DFT (PBEsol) predicts that Ge7C (space group Pmm2, #25) has a transverse elastic wave velocity in the polycrystal of 3.179 km/s and a Debye temperature from elastic constants of 388.0 K.
PET-OMat-S (machine-learned potential) gives ordered Ba0.5Sr0.5In0.25Ga0.75Al (space group I4mm, #107) a transverse elastic wave velocity in the polycrystal of 2.034 km/s and a Debye temperature from elastic constants of 220.7 K.
DFT (PBEsol) gives ordered In0.4Ga0.2Al0.4P (space group I-4m2, #119) a transverse elastic wave velocity in the polycrystal of 3.259 km/s and a Debye temperature from elastic constants of 384.4 K.
DFT (PBEsol) gives Ga2B2P3Sb (space group R3m, #160) a transverse elastic wave velocity in the polycrystal of 3.901 km/s and a Debye temperature from elastic constants of 496.6 K.
Hartree-Fock gives ordered Mg0.5Cd0.5SiSb1.5As0.5 (space group P1, #1) a transverse elastic wave velocity in the polycrystal of 2.826 km/s and a Debye temperature from elastic constants of 301.1 K.
PET-MAD-S 1.6 (machine-learned potential) predicts that ordered Rb0.5Cs0.5ZnAs0.25P0.75 (space group Cm, #8) has a transverse elastic wave velocity in the polycrystal of 2.489 km/s and a Debye temperature from elastic constants of 271.1 K.
PET-OMat-S (machine-learned potential) gives ordered CrSn1.5Ge0.5 (space group Amm2, #38) a transverse elastic wave velocity in the polycrystal of 2.547 km/s and a Debye temperature from elastic constants of 325.6 K.
DFT (PBEsol) gives potassium lead bromide (K2PbBr4) (space group C2/m, #12) a transverse elastic wave velocity in the polycrystal of 1.327 km/s and a Debye temperature from elastic constants of 134.3 K.
MACE-MPA-0 (machine-learned potential) predicts that ordered NbNiSi0.25Ge0.75 (space group I4mm, #107) has a transverse elastic wave velocity in the polycrystal of 3.034 km/s and a Debye temperature from elastic constants of 415.8 K.
DFT (PBEsol) gives ordered Ga0.75Al0.25P0.5As0.5 (space group Cmm2, #35) a transverse elastic wave velocity in the polycrystal of 3.268 km/s and a Debye temperature from elastic constants of 388.9 K.
In the lab, InP (F-43m) shows a Debye temperature of 425 K (quoted as acoustic-phonon Debye temperature, approximate). In the lab, InP (zincblende, F-43m) shows a transverse speed of sound of 3.1 km/s (300 K). PET-OMAD-S (machine-learned potential) predicts that wurtzite indium(III) phosphide has a transverse elastic wave velocity in the polycrystal of 2.506 km/s and a Debye temperature from elastic constants of 283.3 K.
HSE06 hybrid DFT predicts that Na2YAgI2Br4 (space group P1) has a transverse elastic wave velocity in the polycrystal of 1.232 km/s and a Debye temperature from elastic constants of 126.3 K.